monoclinic ZrO2(010) between TiN(001) electrodes, N atom (bonded to 5 Ti at 2.06 to 2.15 Å; in the electrode's outer plane) in a stack; PBEsol ΔSCF on r2SCAN geometries (remark: atoms' shifts narrowly missed their lab check; one small model of the interface; the stack has a lower, rebuilt form; the stack's own moments are left out); N 1s BE (vs. E<sub>F</sub>, calibrated to one measured line): 396.85 eV; E<sub>B</sub>(N 1s) − mean E<sub>B</sub>(N 1s, electrode interior): -0.42 eV; initial-state contribution to the N 1s core-level shift relative to the mean line inside the electrode: -0.34 eV; core-hole screening contribution to the N 1s binding energy shift from the average line position inside the electrode: -0.08 eV
AlN(10-10), with one NH2 on each top Al and one H on each top N, surface N atom (bonded to 3 Al, and to Al of the adsorbate; 1.8 Å below the adsorbate-free surface's top heavy atom) beside the adsorbed product of the step N-H* + AlBr3 → N-AlBr2* + HBr, coverage 1.08 per nm²; r2SCAN ΔSCF on r2SCAN+rVV10 geometries (remark: its lab check passed, but had no case like this; the product may have lower forms); BE(N 1s) relative to E<sub>vac</sub> of the surface prior to adsorption (single-line experimental calibration): 400.76 eV; ΔBE(N 1s) vs. the substrate peak: -0.11 eV; initial-state term of ΔE<sub>B</sub>(N 1s) relative to the substrate line: -0.22 eV; screening component of the substrate-referenced nitrogen 1s binding-energy shift: 0.11 eV
hydroxylated monoclinic HfO2(-111), with 2.3 terminal OH and 2.3 bridging OH per nm², N atom (in C9H24HfN3; bonded to 2 C and Hf) of the adsorbed product of the step O-H* + Hf(NEtMe)4 → O-Hf(NEtMe)3* + HNEtMe, coverage 0.76 per nm²; PBEsol ΔSCF on r2SCAN+rVV10 geometries (remark: its lab check passed, but had no case like this; the product may have lower forms); BE(N 1s) relative to E<sub>vac</sub> of the surface prior to adsorption (single-line experimental calibration): 402.73 eV
β-Si<sub>3</sub>N<sub>4</sub> (0001) with surface densities of 6.0 nm⁻² for NH<sub>2</sub> and 6.0 nm⁻² for NH, surface N atom (bonded to H and Si, and to Zr of the adsorbate; accepting an H bond from N; 0.1 Å above the adsorbate-free surface's top heavy atom) beside the adsorbed product of the step N-Zr(NMe2)3* + NH3 → N-Zr(NH2)(NMe2)2* + HNMe2 (earlier: Zr(NMe2)4 binds at N-H and loses NMe2 as HNMe2), θ = 0.67 nm⁻²; HSE06 ΔSCF on r2SCAN+rVV10 geometries (remark: its lab check passed, but had no case like this; the product may have lower forms); BE(N 1s) relative to E<sub>vac</sub> of the surface prior to adsorption (single-line experimental calibration): 400.17 eV; ΔBE(N 1s) vs. the substrate peak: -0.26 eV
metal-insulator-metal stack of amorphous HfO<sub>2</sub> and amorphous SiO<sub>2</sub> with TiN(001) electrodes (oxygen excess of 1.7 nm⁻²), N atom (bonded to 1 Ti at 1.91 Å and 2 Hf at 1.96 to 2.07 Å; 0.1 Å from the defect's centre; 2.0 Å into the amorphous HfO2 from the electrode's outer plane) at an O vacancy (2.1 Å into the amorphous HfO2 from the electrode's outer plane) in a stack; r2SCAN ΔSCF (remark: atoms' shifts narrowly missed their lab check; one small model of the interface; includes a wider rearrangement of the stack; atoms move off their sites); N 1s BE (vs. E<sub>F</sub>, calibrated to one measured line): 395.77 eV; N 1s BE shift vs. the mean BE inside the defect-free electrode: -1.41 eV
amorphous SiO<sub>2</sub> surface with OH at an areal density of 4.1 nm⁻², N atom (in C11H24N3Zr; bonded to 2 C and Zr; N-C 1.44 Å, N-Zr 2.08 Å) of reacted ZrCp(NMe2)3 (turned into C11H24N3Zr (with H from the slab, on O)), θ = 0.69 nm⁻²; r2SCAN ΔSCF on r2SCAN+rVV10 geometries (remark: its lab check passed, but had no case like this; one small patch, and a learned potential made the glass; the surface is metastable, as it has a lower form; other products may be lower); BE(N 1s) relative to E<sub>vac</sub> of the surface prior to adsorption (single-line experimental calibration): 402.33 eV
clean TiN(100) surface, N atom (bonded to 2 C and Hf, and to Ti of the surface; N-C 1.46 to 1.47 Å, N-Hf 2.29 Å, N-surface Ti 2.28 Å; one of 2 alike) of intact adsorbed HfCp(NMe2)3, θ = 0.86 nm⁻²; PBEsol ΔSCF on r2SCAN+rVV10 geometries (remark: its lab check passed, but had no case like this; the hole is probably overscreened in this small cell); N 1s BE (vs. E<sub>F</sub>, one-point calibration to experiment): 399.19 eV; ΔBE(N 1s) vs. the substrate peak: 1.76 eV
Ir(111) (clean surface), N atom (bonded to 2 C, and to Ir of the surface) of intact adsorbed pyridine, θ = 0.98 nm⁻²; r2SCAN ΔSCF on r2SCAN+rVV10 geometries (remark: its lab check passed, but had no case like this); N 1s BE (vs. E<sub>F</sub>, one-point calibration to experiment): 397.71 eV